Simulation summary

r2SCAN predicts that CdMg3Zn2Te6 [Cm, No. 8] has a mean distance from Zn to its 4 nearest neighbours of 2.676 Å and a mean distance from Mg to its 4 nearest neighbours of 2.788 Å.
r2SCAN predicts that Zn3Hg5Se4Te4 [P1, No. 1] has a mean distance from Zn to its 4 nearest neighbours of 2.578 Å.
HSE06 gives Cu2ZnCdGa2S6 [P1] a mean distance from Zn to its 4 nearest neighbours of 2.350 Å.
r2SCAN gives ZnCdSn2As3Sb [P1, No. 1] a mean distance from Zn to its 4 nearest neighbours of 2.528 Å.
PBEsol gives AgZn2GaTe4 [Pm, No. 6] a mean distance from Zn to its 4 nearest neighbours of 2.645 Å.
HSE06 gives Hg2Mg2Zn2SSe5 [Cm, No. 8] a mean distance from Zn to its 4 nearest neighbours of 2.489 Å and a mean distance from Mg to its 4 nearest neighbours of 2.552 Å.
r2SCAN gives Ba2Zn3HgAl2Ge2 [C2, No. 5] a mean distance from Zn to its 4 nearest neighbours of 2.642 Å and a mean distance from Hg to its 4 nearest neighbours of 2.713 Å.
HSE06 gives Ba3Zn2NiO6 [C2, No. 5] a mean distance from Zn to its 4 nearest neighbours of 1.974 Å and a mean distance from Ni to its 4 nearest neighbours of 1.968 Å.
PBEsol gives NaZn2InS4 [Cm] a mean distance from Zn to its 4 nearest neighbours of 2.369 Å.
PBEsol predicts that ZnCd3SSe2Te [Amm2] has a mean distance from Zn to its 4 nearest neighbours of 2.489 Å.
PBEsol predicts that K2PdZnCdCl8 [Cm, No. 8] has a mean distance from Zn to its 4 nearest neighbours of 2.327 Å and a mean distance from Cd to its 4 nearest neighbours of 2.614 Å.
r2SCAN gives MgZnIn4Si2N8 [Amm2, No. 38] a mean distance from Zn to its 4 nearest neighbours of 2.115 Å.
HSE06 gives Cd3Zn3Se5Te [Cm, No. 8] a mean distance from Zn to its 4 nearest neighbours of 2.544 Å.
r2SCAN gives Mg2Zn3CdSe4Te2 [Cm] a mean distance from Zn to its 4 nearest neighbours of 2.553 Å and a mean distance from Cd to its 4 nearest neighbours of 2.742 Å.
HSE06 gives Zn3CdSSe2Te [Ima2, No. 46] a mean distance from Zn to its 4 nearest neighbours of 2.504 Å.
HSE06 predicts that Zn3Cd2S4Se [P1, No. 1] has a mean distance from Zn to its 4 nearest neighbours of 2.385 Å.